Computed values

Q: What does r²SCAN+rVV10 give for Ca4InO5 (I4/m)?
A: The formation enthalpy is -2.83 eV per atom.

Task: estimate the r²SCAN+rVV10 result for Ga4GeSb2Se (I-42m).
Answer: lattice thermal conductivity along the most conductive direction at 300 K (BTE, r2SCAN) 10.08 W/mK